First-principles data

| compound | space group | functional | result |
|---|---|---|---|
| YScZn2Sn2 | P63/mmc, No. 194 | r2SCAN meta-GGA | average Bader charge of Y 1.63 e; average Bader charge of Sc 1.49 e; average Bader charge of Zn -0.44 e; average Bader charge of Sn -1.12 e |
| Sn3SbAs2 | Fmm2 | r2SCAN+rVV10 | shear elastic modulus 29.4 GPa; Young modulus 75.0 GPa; Poisson ratio (ν) 0.28; ρ_calc 6.62 g/cm³; bulk modulus 51.0 GPa; universal elastic anisotropy index 2.0 |